Simulation summary

* CeNi5B2 (cerium nickel boride) (Immm): r2SCAN avg. Bader vol. (Ce) 17.2 Å3, avg. Bader vol. (Ni) 11.1 Å3, avg. Bader vol. (B) 8.4 Å3
* intermetallic Sc6CoCu5 (Immm): r2SCAN avg. Bader vol. (Sc) 11.5 Å3, avg. Bader vol. (Co) 22.1 Å3, avg. Bader vol. (Cu) 22.0 Å3